{"formula": "ZnAl2Se2S2", "sg": "P2", "xc": "r2SCAN+D3(BJ)", "remark": "doubtful: it includes the strain energy of another functional's geometry", "E_f [eV per atom]": -1.10}
{"formula": "ordered Hf0.5Zr0.5CoAs", "sg": "P-4m2, tetragonal", "case": "at the lattice parameters of HfZrIr2As2", "xc": "HSE06 hybrid DFT", "minimum optical phonon frequency ω_min at the Γ point (imaginary modes negative) [cm-1]": 101.5}
{"formula": "AgCuTl2S4", "sg": "I-42m, tetragonal", "xc": "SevenNet-l3i5 (machine-learned potential)", "compression modulus [GPa]": 50}
{"formula": "HgP2", "sg": "Pna21", "case": "-0.75% uniaxial strain along [001]", "xc": "r2SCAN meta-GGA", "calculated min. direct gap [eV]": 1.602}
{"formula": "ordered HgSe0.25Te0.75", "sg": "R-3m, rhombohedral", "xc": "LDA (VWN)", "remark": "doubtful", "N(E) within ~0.2 eV of EF [states/eV per atom]": 0.523}
{"formula": "CaNbNO2", "sg": "I4cm, tetragonal", "xc": "SevenNet-0 (machine-learned potential)", "highest Gamma-point phonon wavenumber of the calculated cell [cm-1]": 892.9}
{"formula": "LuGaAl2Se6", "sg": "R3m, rhombohedral", "xc": "MACE-MPA-0+D3(BJ) (machine-learned potential)", "remark": "without LO-TO splitting", "highest optical phonon frequency at Γ [cm-1]": 435}
{"formula": "AgCu2AlO4", "sg": "I-42m", "xc": "PET-OMat-S (machine-learned potential)", "volume per atom [Å³ per atom]": 11.6}